Simulation summary

At the MACE-MPA-0 (machine-learned potential) level, Pb₃Sn₂SeSTe₃ (space group C2) (remark: doubtful: the cell and its end members may not have kept one structure) shows an enthalpy of mixing ΔH_mix from the Imm2 end members Pb₃Sn₂Se₂Te₃ and Pb₃Sn₂S₂Te₃ of -0.354 meV atom⁻¹.
At the DFT-LDA level, Pb6Sn4Se3STe6 (space group C2) shows an enthalpy of mixing ΔH_mix from the Imm2 end members Pb₃Sn₂Se₂Te₃ and Pb₃Sn₂S₂Te₃ of 0.382 meV atom⁻¹.